Computed values

compound & symmetry & method & remark & bulk modulus [GPa] \\
\hline
LuAgF4 & P4/mmm & PET-MAD-S 1.6 (machine-learned potential) & - & 94 \\
SrMg5Pd2 & Immm & DFT (PBEsol) & - & 46 \\
MgLaPd2Al & I-4m2 & DFT (r2SCAN) & - & 88 \\
CsKAg2O4 & C2 & DFT-LDA & doubtful: it relaxed to a cell whose proportions differ from the given one's by over 8% & 34 \\